Calculated properties

1. TbAgSe2 [Pnma]: r2SCAN r2SCAN-calculated ε_inf 7.25
2. Cd11Hg9S16Te4 [P-4, no. 81]: r2SCAN r2SCAN-calculated ε_inf 8.11
3. rocksaline MgN2W: r2SCAN r2SCAN-calculated ε_inf 9.91
4. C5GeSi4 [I-4, no. 82]: r2SCAN r2SCAN-calculated ε_inf 6.74
5. Si5C5H2 [P-3m1, no. 164]: r2SCAN r2SCAN-calculated ε_inf 5.42
6. LaCdAsSe [P3m1]: r2SCAN r2SCAN-calculated ε_inf 8.96
7. O14V2W3 [P1, no. 1]: r2SCAN r2SCAN-calculated ε_inf 5.56
8. zinc hexathiohypodiphosphate (Zn2P2S6) [C2/m, no. 12]: r2SCAN r2SCAN-calculated ε_inf 6.04
9. HfO6SiSr2 [Fm-3m, no. 225]: r2SCAN r2SCAN-calculated ε_inf 3.93
10. Ag2BaS4Si [I-42m, no. 121]: r2SCAN r2SCAN-calculated ε_inf 5.66
11. Na2PtSe2 [Cmc21, no. 36]: r2SCAN r2SCAN-calculated ε_inf 6.69
12. Ag2F2SSeSr2 [P4/nmm, no. 129]: r2SCAN r2SCAN-calculated ε_inf 4.91
13. Ba2HHfLuO5 [Pmc21, no. 26]: r2SCAN r2SCAN-calculated ε_inf 4.20
14. Be4CdMgTe8Zn2 [P-4, no. 81]: r2SCAN r2SCAN-calculated ε_inf 7.01
15. calcium zirconium sulfide (CaZrS3) [R-3, no. 148]: r2SCAN r2SCAN-calculated ε_inf 6.23
16. AgO4Rb2Sb [P4/mmm, no. 123]: r2SCAN r2SCAN-calculated ε_inf 4.44